Simulation summary

otherwise clean GaAs(001)-c(4×4)α, reaction C2H5* → H* + C2H4(g) (β-hydride elimination; the group's β H atom goes to a surface Ga atom that is two bonds from its site) at the two atoms of one dimer (Ga-C2H5 and bare As), the dimer is the middle one of its block, 1.28 nm² cell by r²SCAN+rVV10 => length of the new H-Ga bond in the product 1.55 Å